Simulation summary

formula & space group & system & theory & remark & result \\
\hline
K₂Ga₂As₃ & P2₁/c & +2.25% strain applied along the [100] axis & GAM & - & harmonic mean of the directional hole effective masses 0.389 m₀ \\
InBiV₂O₈ & I4̄ & - & GAM & doubtful & harmonic mean of the directional hole effective masses 1.734 m₀ \\
cubic BaZrO3 & Pm-3m & - & HSE06 & doubtful & harmonic mean of the directional hole effective masses 1.205 m₀ \\
C8H26Al2N4 & P-1 & - & vdW-DF & - & harmonic mean of the directional hole effective masses 3.422 m₀ \\
LaTlSe₂ & R3̄m & - & PBEsol & - & harmonic mean of the directional hole effective masses 0.314 m₀; G_Hill 20.98 GPa; modulus of elasticity (Hill average) 53.68 GPa; c11 70.41 GPa; c12 23.21 GPa \\
BaSrTiSe₄ & P2₁/m & - & r2SCAN & doubtful & harmonic mean of the directional hole effective masses 0.832 m₀ \\
MgGeO₃ & R3 & R3 site ordering, fraction of unlike pairs = 88% & AM05 & doubtful & harmonic mean of the directional hole effective masses 2.354 m₀ \\
Sb4SeSTe4 & Pm & - & OFR2 & doubtful: the gap is so narrow that the bands may be inverted & harmonic mean of the directional hole effective masses 0.180 m₀ \\
C10H24P2O4 & C2/m & at 2 GPa & HSE06+D3(BJ) & doubtful & harmonic mean of the directional hole effective masses 2.288 m₀ \\
RuAsSe & P2₁ & - & r2SCAN & - & harmonic mean of the directional hole effective masses 0.873 m₀ \\
RuAsTe & P21 & - & TM & - & harmonic mean of the directional hole effective masses 0.808 m₀ \\
LiYbSe₂ & R3̄m & with the lattice vectors of LiYbS₂ & BEEF-vdW & 4f levels left out & harmonic mean of the directional hole effective masses 0.471 m₀; G_Hill 44.46 GPa; modulus of elasticity (Hill average) 112.6 GPa; c11 146.5 GPa; c12 48.68 GPa \\